With DFT (PBEsol), we obtain for the (100) surface of PdGaAl in I4mm (10.0 Å film) a specific surface energy of 1.21 J/m².